Computed values

PBEsol run on magnesium zinc oxide MgZnO2 (Pmc21) finished: energy of formation = -2.07 eV/atom
LDA run on Ti7C3N4 (R3m) (remark: doubtful: it includes the strain energy of another functional's geometry) finished: energy of formation = -1.70 eV/atom
r2SCAN run on In2Ga2As3Sb (Pmm2) finished: energy of formation = -0.34 eV/atom
PBEsol run on Cu10Hg2Sb4S13 (I-42m) finished: energy of formation = -0.23 eV/atom
PET-OMat-S+D3(BJ) (machine-learned potential) run on scandium indium gallium nitride Sc3InGa2N6 (C2) finished: energy of formation = -1.05 eV/atom
r2SCAN run on MgHfO3 (R3c) finished: energy of formation = -3.54 eV/atom
PET-OMat-S (machine-learned potential) run on hafnium zirconium titanium selenide HfZrTiSe6 (Cm) (remark: doubtful: it includes the strain energy of another functional's geometry) finished: energy of formation = -1.23 eV/atom
r2SCAN+D3(BJ) run on In3Ga3Se5Te (Cm) finished: energy of formation = -0.62 eV/atom
r2SCAN+rVV10 run on mackinawite (ferrous sulfide) (P4/nmm) (remark: doubtful: it includes the strain energy of another functional's geometry) finished: energy of formation = -0.35 eV/atom; vs expt.: FeS (troilite, P-62c): formation enthalpy = -102 kJ/mol (298 K)
MACE-MPA-0 (machine-learned potential) run on tantalum niobium vanadium nitride Ta3NbV2N6 (P3) finished: energy of formation = -0.96 eV/atom
PBEsol run on rock-salt MnO (Fm-3m) (remark: not the ground state; doubtful) finished: energy of formation = -1.22 eV/atom; vs expt.: formation enthalpy = -384.9 kJ/mol (298 K)
rSCAN run on Zn3CdTeSe2S (Cm) (remark: doubtful: it includes the strain energy of another functional's geometry) finished: energy of formation = -0.74 eV/atom
MACE-MPA-0 (machine-learned potential) run on luzonite AlGa3As4 finished: energy of formation = -0.39 eV/atom
SevenNet-l3i5 (machine-learned potential) run on intermetallic TiVMnFe (P4mm) finished: energy of formation = -0.36 eV/atom
rVV10 run on NbMoS4 (Cm), sheet, 1 layer finished: energy of formation = -0.97 eV/atom
r2SCAN run on Ni2GeSi (P21) finished: energy of formation = -0.20 eV/atom